Simulation summary

diamond cubic elemental silicon, substitutional S next to substitutional B ($\mathrm{S_{Si}}$–$\mathrm{B_{Si}}$), global-minimum configuration found for each charge state / HSE06 hybrid DFT / relaxation volume (charge 0) -12.7 Å³ / slope of the formation energy with tensile biaxial strain in the (001) plane (charge 0) 98 meV/% / slope of the formation energy with tensile strain under uniaxial stress along [110] (charge 0, minimum over orientations) -2 meV/% / slope of the formation energy with tensile strain under uniaxial stress along [110] (charge 0, maximum over orientations) 94 meV/%
Ti (titanium) (P6$_{3}$/mmc, No. 194), He bound to a monovacancy, He coordinated by 3 Ti / r2SCAN meta-GGA (remark: rough, from a coarse k-mesh) / relaxation volume -0.4 Å³
NbSi$_{2}$ (niobium disilicide) (P6$_{2}$22, No. 180), Si vacancy next to a C interstitial ($\mathrm{V_{Si}}$–$\mathrm{C_{i}}$) / r2SCAN meta-GGA / relaxation volume (243-site supercell) -0.8 Å³ / distance from the defect atom to the nearest Si atom 1.91 Å / distance from the C defect atom to the center of the vacant site 1.77 Å / Bader charge of the C defect atom -2.48 e
cubic diamond (carbon), substitutional Be next to substitutional Al ($\mathrm{Be_{C}}$–$\mathrm{Al_{C}}$), global-minimum configuration found for each charge state / HSE06 hybrid DFT / relaxation volume (charge 0) 9.4 Å³ / slope of the formation energy with tensile biaxial strain in the (001) plane (charge 0, minimum over orientations) -535 meV/% / slope of the formation energy with tensile biaxial strain in the (001) plane (charge 0, maximum over orientations) -463 meV/% / slope of the formation energy with tensile strain under uniaxial stress along [110] (charge 0, minimum over orientations) -384 meV/% / slope of the formation energy with tensile strain under uniaxial stress along [110] (charge 0, maximum over orientations) -145 meV/%